DFT results

Calculations on MgAgGa in P-6m2 with DFT-r2SCAN yield a distance between the nearest silver and gallium atoms of 2.60 angstrom and a distance between the nearest magnesium and silver atoms of 3.02 angstrom.
With DFT-r2SCAN, we obtain for Rh2MnSi in P4/mmm a N_4d(EF) of Rh in states/(eV·Rh atom) of 0.37, a N_3d(EF) of Mn in states/(eV·Mn atom) of 0.15 and a N_3p(EF) of Si in states/(eV·Si atom) of 0.18.